Simulation summary

Compound, Symmetry, System, Method, Remark, Result
YbB6, Pm-3m, CB electrons, HSE06+SOC, -, thermoelectric power (TEP) at 600 K with doping of 1e+18 per cubic centimetre -55 uV/K; thermoelectric power (TEP) at 600 K with doping of 1e+19 per cubic centimetre -56 uV/K; thermoelectric power (TEP) at 600 K with doping of 1e+20 per cubic centimetre -66 uV/K; thermoelectric power (TEP) at 600 K with doping of 1e+21 per cubic centimetre -34 uV/K
BaSr4Te5, I4/mmm, holes, HSE06+SOC, -, thermoelectric power (TEP) at 600 K with doping of 1e+18 per cubic centimetre 552 uV/K; thermoelectric power (TEP) at 600 K with doping of 1e+19 per cubic centimetre 356 uV/K; thermoelectric power (TEP) at 600 K with doping of 1e+20 per cubic centimetre 172 uV/K; thermoelectric power (TEP) at 600 K with doping of 1e+21 per cubic centimetre 54 uV/K
Ca5Ta4O15, P-3c1, holes, HSE06+SOC, "The holes are so heavy that they may hop rather than move in bands, which the calculation assumes", thermoelectric power (TEP) at 600 K with doping of 1e+18 per cubic centimetre 855 uV/K; thermoelectric power (TEP) at 600 K with doping of 1e+19 per cubic centimetre 656 uV/K; thermoelectric power (TEP) at 600 K with doping of 1e+20 per cubic centimetre 458 uV/K; thermoelectric power (TEP) at 600 K with doping of 1e+21 per cubic centimetre 260 uV/K
ordered Sn0.5Ge0.5Te, Pnma, holes, HSE06+SOC, -, thermoelectric power (TEP) at 600 K with doping of 1e+18 per cubic centimetre 184 uV/K; thermoelectric power (TEP) at 600 K with doping of 1e+19 per cubic centimetre 378 uV/K; thermoelectric power (TEP) at 600 K with doping of 1e+20 per cubic centimetre 197 uV/K; thermoelectric power (TEP) at 600 K with doping of 1e+21 per cubic centimetre 61 uV/K
Bi3InTe6, R3m, holes, HSE06+SOC, -, thermoelectric power (TEP) at 600 K with doping of 1e+18 per cubic centimetre -31 uV/K; thermoelectric power (TEP) at 600 K with doping of 1e+19 per cubic centimetre 24 uV/K; thermoelectric power (TEP) at 600 K with doping of 1e+21 per cubic centimetre 80 uV/K
LaCuOSe, P4/nmm, CB electrons, HSE06+SOC, -, thermoelectric power (TEP) at 600 K with doping of 1e+18 per cubic centimetre -569 uV/K; thermoelectric power (TEP) at 600 K with doping of 1e+19 per cubic centimetre -372 uV/K; thermoelectric power (TEP) at 600 K with doping of 1e+20 per cubic centimetre -188 uV/K; thermoelectric power (TEP) at 600 K with doping of 1e+21 per cubic centimetre -91 uV/K
ZnS, P3m1, CB electrons, HSE06+SOC, -, thermoelectric power (TEP) at 600 K with doping of 1e+18 per cubic centimetre -378 uV/K; thermoelectric power (TEP) at 600 K with doping of 1e+19 per cubic centimetre -191 uV/K; thermoelectric power (TEP) at 600 K with doping of 1e+20 per cubic centimetre -58 uV/K
Sr3GeO, Pnma, holes, r²SCAN+SOC, "The undoped crystal's own electrons and holes change the coefficient by 10 μV/K or more up to 10¹⁸ per cm³ at 600 K and up to 10¹⁹ at 900 K, and the second set's often at heavier doping and lower temperature too. Those values hang on the gap, and on giving electrons and holes the same relaxation time. r2SCAN usually makes a gap too narrow. HSE06 gives these bands a gap of 0.70 eV", thermoelectric power (TEP) at 600 K with doping of 1e+21 per cubic centimetre 57 uV/K
YAg2ScO4, P-3m1, electrons, r²SCAN+SOC, -, thermoelectric power (TEP) at 600 K with doping of 1e+21 per cubic centimetre -57 uV/K
LiH2AsO4, Pna21, holes, HSE06+SOC, "The holes are so heavy that they may hop rather than move in bands, which the calculation assumes", thermoelectric power (TEP) at 600 K with doping of 1e+18 per cubic centimetre 858 uV/K; thermoelectric power (TEP) at 600 K with doping of 1e+19 per cubic centimetre 660 uV/K; thermoelectric power (TEP) at 600 K with doping of 1e+20 per cubic centimetre 461 uV/K; thermoelectric power (TEP) at 600 K with doping of 1e+21 per cubic centimetre 262 uV/K
Ba3BiN, P63/mmc, CB electrons, HSE06+SOC, -, thermoelectric power (TEP) at 600 K with doping of 1e+18 per cubic centimetre -565 uV/K; thermoelectric power (TEP) at 600 K with doping of 1e+19 per cubic centimetre -371 uV/K; thermoelectric power (TEP) at 600 K with doping of 1e+20 per cubic centimetre -199 uV/K; thermoelectric power (TEP) at 600 K with doping of 1e+21 per cubic centimetre -97 uV/K
Bi3InSn2Se8, C2/m, CB electrons, r²SCAN+SOC, "The undoped crystal's own electrons and holes change the coefficient by 10 μV/K or more up to 10¹⁹ per cm³ at 300 K, up to 10¹⁹ at 600 K and up to 10²⁰ at 900 K, and the second set's often at heavier doping and lower temperature too. Those values hang on the gap, and on giving electrons and holes the same relaxation time. r2SCAN usually makes a gap too narrow. HSE06 gives these bands a gap of 0.08 eV", thermoelectric power (TEP) at 600 K with doping of 1e+18 per cubic centimetre -57 uV/K
D024 HfPt3, P63/mmc, holes, r²SCAN+SOC, "The undoped crystal's own electrons and holes change the coefficient by 10 μV/K or more up to 10²⁰ per cm³ at 300 K, up to 10²¹ at 600 K and up to 10²¹ at 900 K, and the second set's often at heavier doping and lower temperature too. Those values, of which some even have their sign reversed, hang on the overlap, and on giving electrons and holes the same relaxation time", thermoelectric power (TEP) at 600 K with doping of 1e+18 per cubic centimetre -9 uV/K; thermoelectric power (TEP) at 600 K with doping of 1e+19 per cubic centimetre -9 uV/K
Ba5Bi2O10, Cc, holes, r²SCAN+SOC, "The holes are so heavy that they may hop rather than move in bands, which the calculation assumes", thermoelectric power (TEP) at 600 K with doping of 1e+18 per cubic centimetre 840 uV/K; thermoelectric power (TEP) at 600 K with doping of 1e+19 per cubic centimetre 641 uV/K; thermoelectric power (TEP) at 600 K with doping of 1e+20 per cubic centimetre 443 uV/K; thermoelectric power (TEP) at 600 K with doping of 1e+21 per cubic centimetre 249 uV/K
LaAuSb, P63/mmc, holes, r²SCAN+SOC, "The undoped crystal's own electrons and holes change the coefficient by 10 μV/K or more up to 10²⁰ per cm³ at 300 K, up to 10²⁰ at 600 K and up to 10²⁰ at 900 K, and the second set's often at heavier doping and lower temperature too. Those values, of which some even have their sign reversed, hang on the overlap, and on giving electrons and holes the same relaxation time. r2SCAN can close a real gap", thermoelectric power (TEP) at 600 K with doping of 1e+18 per cubic centimetre 13 uV/K; thermoelectric power (TEP) at 600 K with doping of 1e+19 per cubic centimetre 17 uV/K; thermoelectric power (TEP) at 600 K with doping of 1e+20 per cubic centimetre 37 uV/K
C4H14F5InN2, Ibam, holes, HSE06+SOC, "The holes are so heavy that they may hop rather than move in bands, which the calculation assumes", thermoelectric power (TEP) at 600 K with doping of 1e+18 per cubic centimetre 814 uV/K; thermoelectric power (TEP) at 600 K with doping of 1e+19 per cubic centimetre 615 uV/K; thermoelectric power (TEP) at 600 K with doping of 1e+20 per cubic centimetre 417 uV/K; thermoelectric power (TEP) at 600 K with doping of 1e+21 per cubic centimetre 217 uV/K